We ran ωB97M-V/C-PCM//B3LYP-D4 on the aqueous cleavage of the B-O bond of B(OH)2-OSi(OH)3 (a cluster model of borosilicate glass) by HF (no further explicit waters, etchant at 1 mol/L, associative path) (remark: this method missed its lab check; in ωB97M-V/SMD it lies below a neighboring minimum, so is no barrier from that side) and found that its ΔG_TS1 referenced to the separate reactants (B–F bond making and H transfer, T = 25 °C) is 75.0 kJ/mol.

We ran ωB97M-V/C-PCM//B3LYP-D4 on the aqueous cleavage of the Si-O bond of Si(OH)3-OH by water (helped by NH4⁺) (3 further explicit waters, etchant at 1 mol/L, associative path) (remark: this method missed its lab check; in ωB97M-V/SMD it lies below a neighboring minimum, so is no barrier from that side) and found that its ΔG_TS1 referenced to the separate reactants (Si–O bond making and H transfer, T = 25 °C) is 97.1 kJ/mol and its ΔG‡ of the second TS (Si–O scission with H transfer, 25 °C) measured from the separated reactants is 95.9 kJ/mol.

When the aqueous cleavage of the Si-O bond of SiF3-OSiH3 (a cluster model of SiO2) by HF (6 further explicit waters, etchant at 1 mol/L, associative path) is calculated with PBE0-D3(BJ)/SMD//B3LYP-D4 (remark: this method missed its lab check; no saddle was found, so a constrained structure stands in for it), the Gibbs free energy of the first transition state (Si-F bond formation) relative to the separated reactants at 25 °C is 34.6 kJ/mol.

We ran PBE0-D3(BJ)/SMD//B3LYP-D4 on aqueous-phase scission of the aluminum–nitrogen bond in Al(OH)2(H2O)-NHAl(OH)2(H2O) (a molecular model for AlN) by the H2PO4⁻ ion (3 further explicit waters, etchant at 1 mol/L, a path on which the metal first binds the new group) (remark: this method missed its lab check; includes the metal's uptake of water; the metal may hold too few waters; forms with a further bridge, which can be much lower, were left out) and found that its Gibbs free energy of the first transition state (Al-O bond formation) relative to the separated reactants at 25 °C is 1.3 kJ/mol.